Computed values

RPBE//rev-vdW-DF2 predicts that HN(CH3)2 adsorbed on (112)-oriented, Si-terminated tetragonal MoSi2 after predeposition of 14.5 Si atoms per nm² (1.24 nm² cell) (remark: the same calculation in rev-vdW-DF2 missed its lab check on clean surfaces; the surface itself rearranges; the layer rearranges into a higher form than its reference, and a lower one may exist; the layer is metastable) has an adsorption energy (negative if bound) of -0.54 eV and a change in adsorption energy from the clean surface (positive if weaker) of 0.14 eV.
HSE06-D3//r2SCAN+rVV10 gives α-quartz SiO2(0001) (9.7 geminal silanols per nm²) with adsorbed NF3 (coverage 0.70 per nm², intact) (remark: the same calculation in r2SCAN+rVV10 missed its lab check) an adsorption energy (negative if bound) of -0.12 eV.
HSE06-D3//r2SCAN+rVV10 gives HNMe2 adsorbed on β-Si3N4(0001) with 6.0 OH and 6.0 NH per nm² (coverage 0.67 per nm², intact) (remark: not checked against measurements; the surface is metastable, as it has a lower form) an adsorption energy (negative if bound) of -0.85 eV.
RPBE-D3//r2SCAN+rVV10 gives TiCl4 on unterminated 4H-SiC(11-20) (coverage 0.93 per nm², intact) (remark: the same calculation in r2SCAN+rVV10 missed its lab check) an adsorption energy (negative if bound) of -2.77 eV.
optB88-vdW//rev-vdW-DF2 predicts that Al(N(CH3)2)(CH3)2 adsorbed on Mo(321) (remark: the same calculation in rev-vdW-DF2 missed its lab check; some starts fell apart, so it may be short-lived) has an adsorption energy (negative if bound) of -2.97 eV and a formation energy (against Al(s), CH4(g), NH3(g) and H2(g)) of -0.37 eV.
HSE06-D3//r2SCAN+rVV10 gives Si2H6 adsorbed on hydroxylated monoclinic HfO2(-111), with 2.3 terminal OH, 2.3 bridging OH and 2.3 H2O per nm² (coverage 0.76 per nm², intact) (remark: not checked against measurements) an adsorption energy (negative if bound) of -0.65 eV.
r2SCAN+rVV10//rev-vdW-DF2 predicts that CH3 adsorbed on Si-terminated MnP-type RhSi(011) (axes b < a < c) (remark: the same calculation in rev-vdW-DF2 missed its lab check) has an adsorption energy (negative if bound) of -2.59 eV and a formation energy (against CH4(g) and H2(g)) of -0.24 eV.
r2SCAN+rVV10 predicts that benzotriazole adsorbed on bare NiSi(010), in the setting Pnma, whose b is the shortest axis (coverage 0.89 per nm², intact) (remark: not checked against measurements; the thin slab distorts; the surface is metastable, as it has a lower form) has an adsorption energy (negative if bound) of -2.07 eV.
r2SCAN+rVV10//rev-vdW-DF2 predicts that fluorine adatom on iodine-precovered iridium (111) (2.9 × 10¹⁴ I atoms/cm²) (1.03 nm² cell) (remark: the same calculation in rev-vdW-DF2 missed its lab check on clean surfaces) has an adsorption energy (negative if bound) of -3.79 eV and a change in adsorption energy from the clean surface (positive if weaker) of -0.28 eV.
r2SCAN+rVV10 gives 2,2,6,6-tetramethyl-3,5-heptanedione (enol) adsorbed on amorphous Al2O3 with 7.2 OH per nm² (coverage 0.45 per nm², intact) (remark: not checked against measurements; one small patch, and a learned potential made the glass; the surface is metastable, as it has a lower form) an adsorption energy (negative if bound) of -1.48 eV.
RPBE-D3//r2SCAN+rVV10 gives C2H6/Si0.5Ge0.5(100)-p(2×2), bare surface, buckled dimers (coverage 0.82 per nm², intact) (remark: the same calculation in r2SCAN+rVV10 missed its lab check; one random arrangement of the alloy) an adsorption energy (negative if bound) of -0.24 eV.
rev-vdW-DF2 predicts that the cyclo-CH2CH2CH2CH2CH2CH2CH2CH2 adsorption structure on Rh(111) (remark: this method missed its lab check) has an adsorption energy (negative if bound) of -0.86 eV and a formation energy (against CH4(g) and H2(g)) of 4.60 eV.
r2SCAN+rVV10 predicts that SiH2(NEt2)2 adsorbed on Si(111), with one CH3 on each top Si atom (coverage 0.65 per nm², intact) (remark: not checked against measurements) has an adsorption energy (negative if bound) of -0.55 eV.
optB88-vdW//rev-vdW-DF2 predicts that Ru(tmm)(CO)3 adsorbed on Ru(10-11) (tmm: trimethylenemethane) (remark: the same calculation in rev-vdW-DF2 missed its lab check) has an adsorption energy (negative if bound) of -4.00 eV and a formation energy (against Ru(s), CH4(g), H2O(g) and H2(g)) of 5.94 eV.
ωB97M-V//r2SCAN+rVV10 gives CO on clean MgO(100) (coverage 0.71 per nm², intact) an adsorption energy (negative if bound) of -0.23 eV.
r2SCAN+rVV10//rev-vdW-DF2 gives CH3CH(CH3)CH3 on Si-terminated tetragonal WSi2(112) (remark: the same calculation in rev-vdW-DF2 missed its lab check) an adsorption energy (negative if bound) of -0.41 eV and a formation energy (against CH4(g) and H2(g)) of 1.75 eV.
optB88-vdW//rev-vdW-DF2 gives CH3 on the Al/Ni-terminated (110) surface of NiAl at an initial Cl coverage of 7.5 atoms nm⁻² (0.94 nm² cell) (remark: the same calculation in rev-vdW-DF2 missed its lab check on clean surfaces) an adsorption energy (negative if bound) of -1.83 eV and a change in adsorption energy from the clean surface (positive if weaker) of -0.24 eV.
r2SCAN+rVV10 gives benzene adsorbed on a free monolayer of MoS2 (coverage 0.72 per nm², intact) (remark: not checked against measurements) an adsorption energy (negative if bound) of -0.50 eV.
rev-vdW-DF2//r2SCAN+rVV10 predicts that atomic H adsorbed on GaN(10-10), with one OH on each top Ga and one H on each top N (coverage 1.01 per nm²) (remark: not checked against measurements; a self-trapped state could be lower; the gap nearly closes, so it's sensitive to the cell and method) has an adsorption energy (negative if bound) of -1.09 eV and an adsorption energy (against half a free H2 molecule) of 1.34 eV.
rev-vdW-DF2 predicts that SiMeCl3 adsorbed on bare Cu(111) (coverage 1.14 per nm², intact) (remark: the same calculation in r2SCAN+rVV10 missed its lab check; at best metastable, as a reacted form is lower in r2SCAN+rVV10) has an adsorption energy (negative if bound) of -0.41 eV.
HSE06-D3//r2SCAN+rVV10 predicts that SiH3(NiPr2) adsorbate on a hydroxylated TiO2(001) anatase surface with a terminal OH coverage of 4.7 per nm² (coverage 0.78 per nm², intact) (remark: not checked against measurements; the real surface's reconstruction is left out) has an adsorption energy (negative if bound) of -0.94 eV.
r2SCAN+rVV10//rev-vdW-DF2 predicts that CH3Cl adsorbed on an aluminum-terminated γ-TiAl(110) slab (remark: the same calculation in rev-vdW-DF2 missed its lab check; the slab's lower magnetic state isn't used) has an adsorption energy (negative if bound) of -0.35 eV and a formation energy (against CH4(g), HCl(g) and H2(g)) of 0.59 eV.
RPBE-D3//r2SCAN+rVV10 gives W(CO)6-adsorbed hydroxylated bixbyite Y2O3 (111) surface, 3.1 bridging OH groups/nm² (coverage 0.52 per nm², intact) (remark: not checked against measurements) an adsorption energy (negative if bound) of -1.06 eV.
RPBE//rev-vdW-DF2 predicts that adsorbed AlF(N(CH3)2)2 on the aluminum-terminated (110) surface of Al3Ta (remark: the same calculation in rev-vdW-DF2 missed its lab check) has an adsorption energy (negative if bound) of -1.66 eV and a formation energy (against Al(s), CH4(g), NH3(g), HF(g) and H2(g)) of 1.32 eV.
rev-vdW-DF2 gives Ru(EtCp)2 adsorbed on bare θ-TaN(0001), ending in Ta (coverage 1.12 per nm², intact) (remark: the same calculation in r2SCAN+rVV10 missed its lab check; partly dissociated, with a bond stretched by over 18%; the surface is metastable, as it has a lower form; at best metastable, as a reacted form is lower in r2SCAN+rVV10) an adsorption energy (negative if bound) of -3.79 eV.
r2SCAN+rVV10 gives H2S on a free-standing WSe2 monolayer (coverage 0.66 per nm², intact) (remark: not checked against measurements) an adsorption energy (negative if bound) of -0.16 eV.
r2SCAN+rVV10//rev-vdW-DF2 predicts that Al(CH3CH(CH2)CH3)2I on Al/Sc-terminated Al3Sc(111) (remark: the same calculation in rev-vdW-DF2 missed its lab check; an adsorbate has partly split; some starts fell apart, so it may be short-lived) has an adsorption energy (negative if bound) of -2.12 eV and a formation energy (against Al(s), CH4(g), HI(g) and H2(g)) of 2.58 eV.
r2SCAN+rVV10 predicts that MoCl5 on clean TiN(100) (coverage 0.86 per nm², intact) (remark: this method missed its lab check) has an adsorption energy (negative if bound) of -6.57 eV.
vdW-DF2 predicts that SiH3(NEt2) adsorbed on bare RuAl(110) (coverage 1.00 per nm², intact) (remark: the same calculation in r2SCAN+rVV10 missed its lab check; at best metastable, as a reacted form is lower in r2SCAN+rVV10) has an adsorption energy (negative if bound) of -0.68 eV.
rev-vdW-DF2//r2SCAN+rVV10 gives H2S adsorbed on zinc-blende ZnS(110), with one H2S for each top Zn, a third of them split into SH and H (coverage 0.82 per nm², intact) (remark: not checked against measurements) an adsorption energy (negative if bound) of -0.27 eV.
r2SCAN+rVV10//rev-vdW-DF2 predicts that CH3* on TiSi2(131) (C54 phase, Si/Ti termination, cell with a < b < c) (remark: the same calculation in rev-vdW-DF2 missed its lab check) has an adsorption energy (negative if bound) of -2.25 eV and a formation energy (against CH4(g) and H2(g)) of 0.10 eV.
r2SCAN+rVV10//rev-vdW-DF2 gives PtO adsorbed on Pt(111) (remark: the same calculation in rev-vdW-DF2 missed its lab check) an adsorption energy (negative if bound) of -4.23 eV and a formation energy (against Pt(s), H2O(g) and H2(g)) of 2.36 eV.